First-principles data

1. gaseous GeMe3I, name: iodotrimethylgermane: ωB97M-V without VV10//ωB97X-D3(BJ) (remark: not checked against measurements) rotationally averaged electronic polarisability in the static limit 15.7 Å^3